crystal & symmetry & case & theory & result \\
\hline
CdCsHSe2 & Cmme, #67 & - & r²SCAN+rVV10 & a-axis electron effective mass 0.24 m_0; effective electron mass in the b direction 0.25 m_0; m_e*[001] 0.26 m_0 \\
HfFeAl & Imma & - & r2SCAN & log-log slope of magnetic moment versus volume 1.45; bulk modulus −V(∂P/∂V) 135 GPa \\
FeIrPdRh & P4mm, #99 & - & r2SCAN & log-log slope of magnetic moment versus volume 0.78; bulk modulus −V(∂P/∂V) 232 GPa \\
La3PTe2 & P-3m1, #164 & - & r²SCAN+rVV10 & real part of the dielectric function at 633 nm 3.6; imaginary permittivity ε″ at 633 nm 2.0 \\
K2CuZnF6 & P4/mmm & - & r2SCAN & average volume per atom 13.1 A^3/atom \\
V5Fe4Co & P4/mmm & - & r2SCAN & interband imaginary permittivity ε″ at 0.5 eV 125; interband imaginary permittivity ε″ at 0.75 eV 51; interband imaginary permittivity ε″ at 1 eV 30; interband imaginary permittivity ε″ at 1.25 eV 25; interband imaginary permittivity ε″ at 1.5 eV 25; interband imaginary permittivity ε″ at 2 eV 20 \\
Al5Sc3 & Pnma, #62 & - & r2SCAN & average volume per atom 18.7 A^3/atom \\
La2Pd3AuGe4 & P-4m2 & - & r2SCAN & interband imaginary permittivity ε″ at 0.5 eV 57; interband imaginary permittivity ε″ at 0.75 eV 34; interband imaginary permittivity ε″ at 1 eV 24; interband imaginary permittivity ε″ at 1.25 eV 20; interband imaginary permittivity ε″ at 1.5 eV 17; interband imaginary permittivity ε″ at 2 eV 12 \\
Fr4Ca3H10 & I4/mmm & - & r2SCAN & mean Bader effective charge Q_B of Fr 0.76 e; mean Bader effective charge Q_B of Ca 1.52 e; mean Bader effective charge Q_B of H -0.76 e \\
Ca3Ag5F12 & P-62m & - & HSE06 & calculated minimum direct energy gap 0.57 eV \\
BaCa5 & P4/mmm, #123 & - & r2SCAN & C11 29.3 GPa; C12 2.9 GPa; C13 13.7 GPa; C33 22.0 GPa; C44 12.3 GPa; C66 3.2 GPa \\
TiSnS2 & P63/mmc & 119Sn Mössbauer spectrum & r2SCAN & δ(Sn) relative to CaSnO3 or SnO2 3.05 mm/s; quadrupole splitting (QS) at the Sn site -1.00 mm/s; V_zz(Sn) 12.1 ×10²¹ V/m²; Sn quadrupolar asymmetry parameter η_Q 0.00 \\